First-principles data

Task: estimate the RPBE result for tetragonal tantalum selenide Ta2Se (space group P4/nmm, No. 129).
Answer: DOS near EF (about ±0.2 eV) 0.556 states/eV per atom

Task: estimate the PBE result for the trigonal tantalum tungsten molybdenum nitride TaW2MoN4 (11-20) surface (space group P3m1, No. 156) (d_slab = 7.2 Å).
Answer: DOS near EF (about ±0.2 eV) 0.600 states/eV per atom

Task: estimate the PBEsol result for the trigonal hafnium zirconium carbide Hf2ZrC3 (10-10) surface (space group P-3m1, No. 164) (d_slab = 8.5 Å).
Answer: DOS near EF (about ±0.2 eV) 0.632 states/eV per atom

Q: What does WC+SOC give for the trigonal intermetallic LiAg2 (0001) surface (space group P-3m1, No. 164) (d_slab = 20.6 Å)?
A: The DOS near EF (about ±0.2 eV) is 0.279 states/eV per atom.

Task: estimate the PBEsol result for the hcp Ru (10-10) surface (space group P6_3/mmc, No. 194) (d_slab = 4.7 Å).
Answer: DOS near EF (about ±0.2 eV) 1.349 states/eV per atom

Task: estimate the BLYP result for WC-type NbN.
Answer: DOS near EF (about ±0.2 eV) 0.122 states/eV per atom

Task: estimate the PBEsol result for a (110) film of ScAg (about 10 Å thick, with Mg for the outermost Sc).
Answer: DOS near EF (about ±0.2 eV) 0.609 states/eV per atom

Q: What does vdW-DF-cx give for monoclinic niobium tungsten selenide NbWSe4 (space group Cm, No. 8)?
A: The DOS near EF (about ±0.2 eV) is 0.500 states/eV per atom.

Q: What does PBEsol give for the (11-20) surface of PtSeTe (space group P3m1) (3.9 Å film)?
A: The DOS near EF (about ±0.2 eV) is 0.470 states/eV per atom.

Q: What does BLYP give for the cubic intermetallic LuIn3 (111) surface (space group Pm-3m, No. 221) (d_slab = 5.2 Å) (remark: doubtful)?
A: The DOS near EF (about ±0.2 eV) is 0.798 states/eV per atom.

Q: What does PBEsol give for the (100) surface of NiAgCu2 (space group I-4m2) (7.4 Å film)?
A: The DOS near EF (about ±0.2 eV) is 0.639 states/eV per atom.

Q: What does r2SCAN give for the tetragonal WSi2 (001) surface (space group I4/mmm, No. 139) (d_slab = 15.7 Å)?
A: The DOS near EF (about ±0.2 eV) is 0.259 states/eV per atom.

Task: estimate the r2SCAN result for the orthorhombic intermetallic ThCoGa4 (110) surface (space group Cmcm, No. 63) (d_slab = 8.0 Å).
Answer: DOS near EF (about ±0.2 eV) 0.573 states/eV per atom

Task: estimate the PBE result for the orthorhombic vanadium sulfide VS (100) surface (space group Pnma, No. 62) (d_slab = 8.8 Å).
Answer: DOS near EF (about ±0.2 eV) 0.824 states/eV per atom

Q: What does vdW-DF-cx give for CdI2-type TiTe2?
A: The DOS near EF (about ±0.2 eV) is 0.474 states/eV per atom and the avg. Fermi velocity vF is 4.563 10⁵ m/s.

Q: What does PBE give for the (100) surface of IrNiSi2 (space group Pmn21) (12.2 Å film)?
A: The DOS near EF (about ±0.2 eV) is 0.332 states/eV per atom.